First-principles data

Calculations on monoclinic Cu2ZnSiO4 (No. 12) with r²SCAN yield an average distance from the Si site to its 6 nearest neighbors of 1.818 Å.
With r²SCAN, we obtain for monoclinic ordered Si0.5Ge0.5O2 (No. 13) an average distance from the Si site to its 6 nearest neighbors of 1.786 Å.
Calculations on monoclinic ordered Si0.5Sn0.5O2 (No. 14) with r²SCAN yield an average distance from the Si site to its 6 nearest neighbors of 1.818 Å.
Calculations on monoclinic Sc4SiO8 (No. 12) with r²SCAN yield an average distance from the Si site to its 6 nearest neighbors of 1.856 Å.